Calculated properties

Within HSE06-D3(BJ)//r²SCAN+rVV10, the reaction SiHCl* → SiCl* + H* (decomposition of an adsorbed fragment; the group's H moves to a surface Ge atom that is bonded to its site) bridging neighbouring atoms of two dimers in one row (Ge and Ge) on otherwise clean 1 ML Ge/Si(001)-(2×1) (2.36 nm² slab cell) (remark: r2SCAN+rVV10 missed its lab check on barriers; a state with two lone dangling bonds may have a lower, spin-polarized form) is found to have an activation barrier from the start of the path of 1.03 eV and a reverse barrier height E$_{b}$,rev of 0.82 eV.
The etch step (*O)3GeF + HCl(g) → (*O)2GeClF + *OH (HCl breaking the Ge-O back bond; Ge in place of the reacting Si atom) on low-cristobalite SiO$_{2}$(101) carrying 4.9 single silanol (≡Si–OH) sites per nm² (periodic slab with a lateral area of 1.63 nm²) was studied in HSE06-D3(BJ)//r²SCAN+rVV10 (remark: r2SCAN+rVV10 missed its lab check on barriers), where its reaction barrier measured from the adsorbed initial state equals 0.90 eV, its energy of the transition state with respect to the infinitely separated reactants equals 0.61 eV, its back-reaction barrier equals 0.57 eV and its overall reaction barrier, taken as the greatest climb from any state to one after it equals 0.90 eV.